{"compound": "the Σ3 (111)[1-10] symmetric tilt grain boundary in fluorite CoSi2", "method": "r²SCAN", "remark": "may include another fault beside the boundary; a lower structure may exist", "shortest Co-Co distance [Å]": 2.62, "shortest Co-Si distance [Å]": 2.15, "shortest Si-Si distance [Å]": 2.58}